Simulation summary

Task: estimate the r2SCAN+rVV10 on rev-vdW-DF2 geometries result for an ordered monolayer of the carboxylic acid C13H10O2 (R-COOH → RCOO* + H*, R = biphenyl-4-yl, H* on a surface anion) on unmodified Cu$_2$O (111) surface (packing density 4.84 molecules/nm², 3 per supercell) (remark: this kind of calculation missed its lab check; such changes were mostly too negative; a non-stoichiometric surface may be more stable; not every molecule is bonded to the surface; protons moved, so the layer isn't quite the equation's product; includes a rearrangement of the surface).
Answer: change in work function on coating (the step in the vacuum level, with no band bending) -2.07 eV

Task: estimate the harmonic transition-state theory on rev-vdW-DF2 result for the Langmuir–Hinshelwood step AlCl3* + Ti(N(CH3)2)2Cl2* → AlCl4* + Ti(N(CH3)2)2Cl* on the Al-terminated Al3Ti(110) facet (remark: this method missed its lab check on barriers; further bonds break past the saddle).
Answer: log10 of the forward rate constant in s⁻¹ (200 °C, per site at unit coverages) 6.0, log10 of the forward rate constant in s⁻¹ (300 °C, per site at unit coverages) 7.3, log10 of the forward rate constant in s⁻¹ (400 °C, per site at unit coverages) 8.1 and log10 of the backward rate constant in s⁻¹ (300 °C, per site at unit coverages) 9.9

Q: What does HSE06-D3(BJ) give for the band of the symmetric N-H stretch of weakly hydrogen-bonded NH2 bonded to Al (3 modes per cell) at the reacting site after the step N-H* + HfCl4 → N-HfCl3* + HCl on NH$_2$/H-terminated AlN(10$\bar{1}$0) (one NH$_2$ on each surface Al, one H on each surface N) (slab model with a cell area of 0.9 nm²) (remark: not checked against measurements; the product may have lower forms)?
A: The infrared intensity (per cell, field normal to the surface) is 17 km/mol.

Task: estimate the transition-state theory on rev-vdW-DF2//r2SCAN+rVV10 result for the reaction N-H* + Hf(NMe2)4 → N-Hf(NMe2)3* + HNMe2 (Hf(NMe2)4 = tetrakis(dimethylamido)hafnium) on amorphous Si$_2$N$_2$O substrate exposing 1.7 NH$_2$, 3.4 OH and 3.4 NH sites per square nanometer (1.18 nm² slab cell, gas phase at 10 Pa) (remark: this method missed its lab check on sticking probabilities; crowded by its periodic images; its edge-sharing tetrahedra may be unusually reactive; one patch of a glass that a learned potential made; the adsorbed molecule has a nearly broken bond; the saddle may be that of another motion; the slab has a lower form; with estimated vibrations).
Answer: log10 of the net rate per site in s⁻¹, ignoring competing reactions (150 °C) -1.8, log10 of the net rate per site in s⁻¹, ignoring competing reactions (250 °C) -3.2, log10 of the net rate per site in s⁻¹, ignoring competing reactions (350 °C) -4.2 and log10 of the net rate per site in s⁻¹, ignoring competing reactions (450 °C) -4.9